DFT results

A slab cut parallel to the (100) plane of IrCu (thickness ≈ 11 Å, indexed as {111} in the underlying cubic cell, Pt substituted for the outermost Cu) was studied in DFT-LDA, where its work function equals 5.75 eV.
Within SCAN+rVV10, a two-dimensional (2D) nanosheet of monoclinic Hf2TaS4Se2 [C2/m] (3 ML) is found to have a work function of 5.25 eV.
Within DFT (PBEsol), the (11-20) face of trigonal La3P2S [P-3m1] (8.4 Å slab) is found to have a work function of 2.88 eV.
Within r2SCAN+D3(BJ), the (10-10) face of rhombohedral CaPd4Ga2Al [R-3m] (6.2 Å slab) is found to have a work function of 3.92 eV.